DFT results

We ran PBEsol on tetragonal MgCuBi (P4/nmm) and found that its enthalpy of formation is -0.08 eV/atom.
We ran PBE on orthorhombic nickel germanide (Pnma) and found that its longest center-to-vertex distance in the Ni coordination polyhedron is 2.826 Å.
We ran PBE on orthorhombic Hf<sub>3</sub>GeO<sub>8</sub> (Cmmm) (remark: doubtful: it includes the strain energy of another functional's geometry) and found that its enthalpy of formation is -2.84 eV/atom.
We ran PBE+D3(BJ) on PbAs2Nb2O9 (I4/mmm) and found that its enthalpy of formation is -1.81 eV/atom.
When AlB3Sb4 (P-43m) (+4.5% shear strain between [001] and [110]) is calculated with B3PW91 (remark: doubtful: the step to a band edge, which was taken from another method's bands, may not hold here), the theoretical lowest direct bandgap is 0.668 eV.
We ran PBE on monoclinic Zr<sub>2</sub>NiZnAl<sub>2</sub> (C2/m) (ε<sub>biax</sub> = -1% in the (001) plane) and found that its electronic density of states near the Fermi level (within about 0.2 eV) is 0.700 states/eV per atom, its ΔE vs. the undeformed cell is 1.996 meV per atom and its half-trace of the in-plane stress tensor (compression negative) is -2.111 GPa.
We ran PBE0@PBE on a two-dimensional structure of In<sub>5</sub>GaSe<sub>6</sub> (+1.5% equibiaxial in-plane strain) and found that its ionization potential (IP) is 6.60 eV.
When SnSSe (P3m1) (on the lattice of GeSSe) is calculated with HSE06, the theoretical lowest direct bandgap is 2.019 eV.
When Mo3ReS8 (P-6m2, #187) (at p = 1 GPa) is calculated with PBE+D3(BJ), the theoretical band gap is 0.00 eV.
We ran PBEsol on orthorhombic CaMgCo<sub>2</sub>Al<sub>8</sub> (Cmmm) (ε<sub>biax</sub> = +2% in the (001) plane) (remark: doubtful: it includes the strain energy of another functional's geometry) and found that its ΔE vs. the undeformed cell is 9.674 meV per atom.
We ran PBE on orthorhombic CoMnB<sub>2</sub> (Amm2) and found that its cell volume per atom is 8.1 Å3/atom.
We ran PBE on monoclinic GeSSe (Pc) and found that its hole effective mass (harmonic mean over directions) is 0.533 m0.